DFT results

When a neutral Cd antisite on the Hg site in Cd<sub>2</sub>HgSeTe<sub>2</sub> [P3m1, trigonal] (24-site supercell) is calculated with DFT-PBE, the calculated gap between filled and empty levels is 0.000 eV.
We ran DFT-HSE06 on SbNiO<sub>3</sub> [R3, rhombohedral] and found that its calculated widest gap near the Fermi level is 2.893 eV, its calculated gap between filled and empty levels is 2.893 eV and its largest spin moment on one atom is 1.703 μB.
When Ga<sub>2</sub>AlAs<sub>3</sub> (010) [Cm, monoclinic] (6.0 Å thin film) is calculated with DFT-PBEsol, the ionization energy is 5.10 eV.
When B2 NiAl [Pm-3m] is calculated with DFT-PBE, the density of states within about 0.2 eV of the Fermi level is 0.426 states/eV per atom.
When Bi substituting for In in Mo3InSe3 [P63/m] (1 in 4) is calculated with RPBE (remark: doubtful: it includes the strain energy of another functional's geometry), the substitution energy is 2.15 eV.
We ran DFT (LDA) on ordered CsPbCl<sub>1.5</sub>I<sub>0.5</sub>Br [Pmm2, orthorhombic] and found that its volume is 37.2 Å³/atom.
When GdPd<sub>2</sub>P<sub>2</sub> [I4/mmm, tetragonal] is calculated with DFT-PBE, the density of states within about 0.4 eV of the Fermi level is 0.551 states/eV per atom, the spin polarisation near the Fermi level is -41.52 % and the largest spin moment on one atom is 6.893 μB.
We ran DFT-r2SCAN on a neutral Y vacancy in YAl2 [Fd-3m] (24-atom cell) and found that its mean outward shift of the defect site's first shell of neighbours is 0.005 Å and its largest shift of a host atom is 0.223 Å.
We ran r²SCAN+rVV10 on ordered LiGa<sub>0.5</sub>Al<sub>0.5</sub>O<sub>2</sub> (010) [C2/m, monoclinic] (4.3 Å thin film) and found that its ionization energy is 5.60 eV.
When Si<sub>2</sub>CGe (100) [P-4m2, tetragonal] (15.6 Å thin film) is calculated with DFT-PBEsol, the density of states within about 0.2 eV of the Fermi level is 0.110 states/eV per atom.
We ran PBE+D3(BJ) on N substituting for O (site 2 of 2) in Mg2SiO4 [P-3m1] (3.12% N) and found that its calculated widest gap near the Fermi level is 2.997 eV and its calculated gap between filled and empty levels is 1.101 eV. In the lab, undoped Mg2SiO4 (forsterite, Pnma) shows a band gap of 8.8 eV (298 K, approximate value).
We ran DFT-PBEsol on NiAs-type NiTe (10-10) (13.8 Å thin film) and found that its work function is 4.66 eV.
We ran HSEsol on Hf<sub>2</sub>TiSiO<sub>8</sub> [I-4m2, tetragonal] and found that its calculated band gap is 5.46 eV.
We ran r²SCAN+rVV10 on a Ta substitutional on Mo (next to 8 Mo) in ordered W<sub>0.25</sub>Mo<sub>0.75</sub> [Cmmm, orthorhombic] (16.7% Ta doping) and found that its density of states within about 0.4 eV of the Fermi level is 0.468 states/eV per atom.
When KRbSn2O3 [R-3m] is calculated with SCAN, the volume is 22.1 Å³/atom.
When In2AlGaS6 [R3] is calculated with PET-OMat-S+D3(BJ) (machine-learned potential), the transverse speed of sound in a polycrystal is 2.505 km/s and the elastic Debye temperature is 310.6 K.